formula  symmetry  case  functional  remark  result
polar orthorhombic (Pca21) Hf0.5Zr0.5O2 with La on 12.5% of the cation sites, Si on 6.25% of the cation sites and compensating vacancies on 3.12% of the O sites  -  stress-free, one quasi-random Hf13Zr13La4Si2O62 cell  HSE06  not checked against measurements; the polar phase is strongly distorted  theoretical band gap Eg (counting any defect levels) 5.40 eV
Ge(001)-2x1:H  -  reaction GeH4(g) + H* → GeH3* + H2(g) (exchange with a surface group; the molecule's Ge atom gives one of its own H atoms to the leaving group, and takes the surface's) at a surface Ge atom, lateral cell area of 2.56 nm²  rev-vdW-DF2//r2SCAN+rVV10  not checked against measurements; a lower path may exist  activation energy from the adsorbed state 1.93 eV; transition-state energy relative to the separated reactants 1.74 eV; energy barrier of the reverse surface reaction, from adsorbed products 2.25 eV; energetic span of the reaction path, desorption included (largest rise from any state to a later one) 1.93 eV
perovskite-type BaTiO3 in which zirconium replaces 1 of the titanium atoms in 8 formula units  -  R3m symmetry, under stress-free conditions  DD-PBE0 on r2SCAN+rVV10 geometries  not checked against measurements  theoretical band gap Eg 4.07 eV
gas-phase reaction e + Al(NH2) → Al⁺ + NH2 + 2e  -  -  r2SCAN-D4//ωB97X-D3(BJ)  not checked against measurements  thermochemical threshold at 0 K 10.33 eV
SiO2/Si3N4 (model 2)  -  Si atom (bonded to 4 O at 1.61 to 1.65 Å; 5.0 Å into the amorphous SiO2 from the interface) in a stack  HSE06 ΔSCF  atoms' shifts narrowly missed their lab check; one small model of the interface; the frozen core made Si's shifts 12% too large in test molecules; includes this model's interface dipole  Si 2p BE shift (reference: mean peak position inside the amorphous Si3N4 film) 1.87 eV
monoclinic InGaZnO4  P2/m  zinc vacancy (V_Zn), cation-ordered structure, total magnetic moment 1 μB for q = -1 and 0 μB for q = -2  HSE06 + one-dimensional multiphonon theory  one charge is never the lowest (negative U); the carrier changes its orbital on the way; such values missed their lab check badly, and real capture can be far faster  electron capture cross section by direct multiphonon emission at room temperature for the defect in charge state -1 2.9e-18 cm²; electron capture cross section by direct multiphonon emission at 150 K for the defect in charge state -1 3e-19 cm²; electron capture cross section by direct multiphonon emission at 450 K for the defect in charge state -1 1e-17 cm²; electron capture coefficient Cn at room temperature by direct multiphonon capture, initial charge state -1 6.7e-11 cm³/s; local Arrhenius activation energy of the electron-capture cross-section σn at about 300 K, trap charge -1 before capture 0.09 eV
CH2C(OH)CHCO on Ru(0001)  -  -  rev-vdW-DF2  this method missed its lab check on binding energies  ΔG_ads (harmonic approximation, 200 °C, 10 Pa) -2.00 eV; ΔG_ads (harmonic approximation, 300 °C, 10 Pa) -1.68 eV; ΔG_ads (harmonic approximation, 400 °C, 10 Pa) -1.37 eV
gas-phase dissociation W(NtBu)(NMe2)2 → W(NtBu)(NMe2) + NMe2  -  -  ωB97M-V//ωB97X-D3(BJ)  not checked against measurements; a ground state's spin is unsure  energy required to break the bond at T = 0 K 4.09 eV
a-In-Zn-O (In:Zn = 1:1) containing an H_i defect  -  model 3 (162 atoms/cell)  HSE06 (relaxed in HSE06) + transition-state theory with r2SCAN prefactors  a learned potential made the glass; the activation energy is too high, to judge by measurements  activation energy for defect diffusion (charge +1, 100–400 °C) 1.03 eV; log D0 (base 10, D0 in cm²/s) from the Arrhenius relation D = D0 exp(-Ea/kT), q = +1, 100 to 400 °C -1.2
CH3C(CH2)NH2 adsorbed on Al-terminated θ-CuAl2(001)  -  -  detailed balance with unit sticking on optB88-vdW//rev-vdW-DF2  the same calculation in rev-vdW-DF2 missed its lab check on binding energies  log10 of the desorption rate constant in s⁻¹ at 200 °C -0.7; log10 of the desorption rate constant in s⁻¹ at 300 °C 2.7; log10 of the desorption rate constant in s⁻¹ at 400 °C 5.1
monoclinic HfO2  -  vacancy-niobium pair (V_O–Nb_Hf), on O bonded to 4 Hf at 2.20 Å on average, magnetization 1 μB per cell at charge -2 and 2 μB per cell at charge -3, not the lowest-energy form at charge -3  HSE06  one charge would lose its carrier to a band; such values missed their lab check  reorganization energy in charge state -2, from the optimized geometry of charge state -3 0.82 eV; Huang–Rhys factor S for relaxation in charge state -2 from the geometry of charge state -3 23; effective phonon energy ħΩ in charge state -2, along the -2/-3 configuration coordinate 27 meV; effective phonon energy ħΩ in charge state -3, along the -2/-3 configuration coordinate 26 meV
rutile TiO2 with 1 Ti replaced by Al and 1 by Ta in a supercell of 8 formula units  -  most stable configuration found, (001)-oriented film, +2% in-plane biaxial strain, Cm symmetry  HSE06 on r2SCAN+rVV10 geometries  not checked against measurements  theoretical band gap Eg 3.58 eV
wurtzite-type GaN with strontium substituted on 8.33% and germanium on 8.33% of the cation sites  -  fully relaxed Ga40Sr4Ge4N48 supercell, one special quasi-random structure  r2SCAN+rVV10  not checked against measurements  squared thickness-mode coupling factor k_t² 1.8 %
(110)-oriented rutile TiO2 whose fluorinated surface holds 5.2 terminal and 5.2 bridging F ligands per square nanometre  -  etch step *TiF2 + HCl(g) → *TiF2-Cl + H (on 1 O) (HCl splitting its H-Cl bond), site containing one Ti center with initial ligands O (1.86, 1.90, 1.90, 2.02 Å) and F (1.97, 1.97 Å), 1.15 nm² slab cell  r2SCAN+rVV10  a surface atom is also pulled from its site; sensitive to the slab's thickness; the surface is metastable, as it has a lower form  d_Ti-Cl (new bond, product) 2.17 Å
Mo(111) with an adlayer of B atoms  -  lateral cell area: 1.2 nm²  optB88-vdW//rev-vdW-DF2  the surface itself rearranges  ΔEf per adsorbate at 14.1 nm^-2 vs. BH3(g) and H2(g), mean -1.54 eV
bilayer 3R-WSe2 with stacking sequence AbA-BcB from bottom to top  -  ε_biaxial = -4%, registry given bottom first, anions in caps  r2SCAN+rVV10  not checked against measurements  K-point valence band edge referenced to the upper vacuum level -5.199 eV; fraction of the VBM state localized on layer 1 from the bottom 0.00 %; fraction of the VBM state localized on layer 2 from the bottom 100 %; E_CBM at wave vector 0.53 × ΓK w.r.t. the vacuum above the top surface -3.774 eV; CBM weight on layer 1 from the bottom 55 %; CBM weight on layer 2 from the bottom 45 %